Calculated properties

Formula	Symmetry	System	Functional	Remark	Result
RbKP2O6	C2	-	mBJ	-	calculated band gap in mBJ 8.63 eV
calcite-type vanadium borate	R-3c, no. 167	-	DFT (PBE)	-	density 4.01 g/cm³; energy above competing phases 28 meV/atom; cohesive energy 6.50 eV/atom; states at Fermi level 0.40 per eV per atom
Mo1 Na1 O6 W1	P4mm, no. 99	temperature: 1200	PET-MAD	-	mean linear thermal expansion from 300 K to 1200 K in dynamics under a universal potential 8.0 10⁻⁶/K; largest less least expansion among the cell's axes, from 300 K to 1200 K, in dynamics under a universal potential 2.2 10⁻⁶/K
Gd2 H7 Rh11	P4/mmm, no. 123	-	DFT (r2SCAN)	-	formation energy -0.22 eV per atom
LuCo2B6	Immm	compare: mixture	DFT (PBE)	-	band gap in PBE 0.00 eV
Cl4 Mo1 O1 Rb3	P4/mmm, no. 123	-	r²SCAN+rVV10	-	density 3.96 g/cm³; energy above competing phases 188 meV/atom; cohesive energy 3.75 eV/atom; states at Fermi level 0.17 per eV per atom
Al1 F6 Li1 Mn1	P312, no. 149	-	r²SCAN+U	the magnetic order is undecided	magnetic moment 0.00 μB per atom
orthorhombic cesium tin tribromide	-	-	DFT (PBE)	-	volume 40.4 Å³ per atom